Computed values

- aqueous [Cr(NH3)2(OH)(H2O)3]²⁺, octahedral, quartet: ωB97M-V/SMD//B3LYP-D4 with no outer waters Cr–NH3 Wiberg bond index 0.41, Wiberg bond order of the Cr–hydroxide bond 0.69, minimum chromium–water Wiberg bond index 0.25, maximum Cr–OH₂ Wiberg bond index 0.28
- Ti substituting for Al at the (112)[1-10] symmetric tilt grain boundary in θ-CuAl2, one solute atom per 0.83 nm²: r2SCAN (remark: not checked against measurements; the fracture surfaces are metastable) Rice-Wang change in cleavage work per impurity atom (negative when embrittling), impurity left in place on cleavage 1.69 eV, change in work of separation per area, solute retained at the site exposed by cleavage 0.33 J m-2, surface segregation energy from a substitutional site in bulk CuAl$_2$, solute left at its as-cleaved site (negative if bound) 1.25 eV
- O atom transfer from adsorbed MoOI$_2$ to the Si-terminated (112) surface of tetragonal MoSi$_2$, leaving MoI$_2$*: harmonic transition-state theory on RPBE//rev-vdW-DF2 log10(k$_1$/s⁻¹), forward step, T = 200 °C 9.7, log10(k$_1$/s⁻¹), forward step, T = 300 °C 10.2, log10(k$_1$/s⁻¹), forward step, T = 400 °C 10.6, log10 of the reverse reaction rate per site in s⁻¹ at unit coverages and 300 °C 4.0
- hydroxylated α-cristobalite SiO$_2$(101) (single silanols, 4.9 OH/nm²), C atom (in C9H16HfN2; bonded to 3 H and N; one of 3 alike) of the adsorbed product of the step O-Hf(C5H5)(NMe2)2* + H → O-Hf(C5H5)(NMe2)(NMeCH2)* + H2 (earlier: HfCp(NMe2)3 binds at O-H and loses NMe2 as HNMe2), coverage 0.61 per nm²: HSE06 ΔSCF on r²SCAN+rVV10 geometries (remark: its lab check passed, but had no case like this; the product may have lower forms) carbon 1s ionisation energy referred to the adsorbate-free surface's vacuum level after calibration against a single measured line 291.14 eV
- HfSiO4 (I41/amd), interstitial Mo, with the pure elements as reservoirs: rev-vdW-DF2 with HSE06 band edges (remark: a lower state may be missing; not checked against measurements) formation energy ΔE$_f$ with the Fermi level at the center of the bandgap 6.28 eV, energetically most favorable charge state, Fermi level halfway between VBM and CBM 2 e
- gaseous AlH(iPr), name: hydrido(isopropyl)aluminium: binary-encounter-Bethe (BEB) theory on Hartree-Fock orbitals with an ωB97M-V threshold (remark: not checked against measurements) maximum total electron-impact ionization cross section 12.3 Å², E(σ$_{max}$) for electron-impact ionization 64 eV
- hydroxyl-terminated hexagonal La$_2$O$_3$(0001) with a surface OH density of 10.0 nm⁻², S atom (in CH3O3S; bonded to 3 O and C) of the adsorbed product of the step OH* + MeSO3H → O3SMe* + H2O, coverage 0.83 per nm²: r²SCAN+rVV10 (remark: one of several forms of this termination; the surface is metastable, as it has a lower form; the product may have lower forms) minimum bond distance r$_{min}$(S–O) 1.45 Å, largest bonded S–O distance 1.49 Å, S-C bond distance 1.77 Å, z coordinate relative to the highest non-hydrogen atom of the slab without adsorbate 1.3 Å
- low-density a-InGaZnO$_4$ model with ρ = 5.24 g·cm⁻³, In atom (neighbours O at 2.12, 2.13, 2.20, 2.22, 2.24 and 2.40 Å; nearest metal Zn at 3.06 Å; 4.86 Å from the defect) at an O vacancy (charge +1; the missing O was bonded to 2 In and 1 Zn; nearest metals In at 2.0 Å, In at 2.0 Å, Zn at 2.2 Å, Zn at 3.1 Å and Ga at 3.1 Å): HSE06 on r²SCAN geometries (remark: not checked against measurements; a learned potential made the glass; this method's Ga and In couplings were 30 to 70% too small in two measured radicals; the isotropic part lacks core polarization; this form is never the stable one in HSE06) ¹¹⁵In hyperfine tensor average (A$_{xx}$ + A$_{yy}$ + A$_{zz}$)/3 95.0 MHz, principal hyperfine parameter A$_{ii}$ of ¹¹⁵In (smallest in magnitude) 93.0 MHz, A$_{mid}$(¹¹⁵In) (hyperfine principal value of intermediate magnitude) 93.0 MHz, ¹¹⁵In A-tensor principal value (largest by absolute value) 98.0 MHz